DFT results

crystal; symmetry; functional; remark; result
orthorhombic VMoNbC3; Imm2; GGA-PBEsol; -; frequency of the lowest Γ-point optical mode (negative values denote imaginary frequencies) 113.9 cm⁻¹
rhombohedral Ti2Ru3Ni; R-3m; PET-OMat-S (machine-learned potential); -; "G_Hill 65.36 GPa; E_VRH 177.2 GPa; c11 313.7 GPa; c12 197.6 GPa; c13 125.0 GPa; c33 324.9 GPa"
CsZnAs; P-6m2; LDA; -; frequency of the lowest Γ-point optical mode (negative values denote imaginary frequencies) 69.51 cm⁻¹
WTaRh6; P-6m2; vdW-DF2; -; D(E) averaged from about 0.2 eV below to about 0.2 eV above EF 0.701 states/eV per atom
ScPdCuNi3; R3m; HSE; -; volume 13 Å3/atom
TaWGe2; Pm; HSE03; -; "D(E) averaged from about 0.2 eV below to about 0.2 eV above EF 0.422 states/eV per atom; mean magnitude of the group velocity on the Fermi surface 5.595 10⁵ m/s"
tetragonal ordered HfTaSe0.75S0.25; I4mm; rev-vdW-DF2; -; D(E) averaged from about 0.4 eV below to about 0.4 eV above EF 0.537 states/eV per atom
cubic MnCo2In; Fm-3m; HSEsol; -; net spin moment 1.9 Bohr magnetons per atom
Zr2VC3; I4/mmm; HISS; -; calculated band gap Eg 0.0 eV
trigonal CdPbTeO6; P312; GGA-PBEsol; -; E_form -1.0 eV/atom
monoclinic InNbS4; P2/c; r²SCAN; -; "hole effective mass mh* harmonically averaged over directions 0.556 mₑ; maximum phonon frequency at Γ (simulation cell) 399.9 cm⁻¹"
Cr2FeCoAl8; I4/mmm; AM05; not the ground state; calculated band gap Eg 0.0 eV
orthorhombic LuTiGe4; Amm2; r²SCAN+SOC; -; D(E) averaged from about 0.2 eV below to about 0.2 eV above EF 0.324 states/eV per atom
monoclinic CoSnSi; P21/m; r²SCAN; -; E_form -0.1 eV/atom
orthorhombic ordered Ba0.5Sr0.25Ca0.25S; Cmmm; HSE; -; calculated band gap Eg 3.2 eV
Hf6NiPt; Pm-3; GGA-PBEsol; -; volume 19 Å3/atom